DFT results

rev-vdW-DF2 gives RuF4 adsorbed on Al-terminated RuAl(100) precovered with 4.7 I per nm² (surface cell area 1.07 nm²) a nearest surface Al distance from adsorbate Ru of 2.73 Å, a shortest Ru(adsorbate)–Ru(surface) bond length of 2.99 Å, a nearest surface Al distance from adsorbate F of 1.77 Å and an internal Ru-F bond length of the adsorbate of 2.08 Å.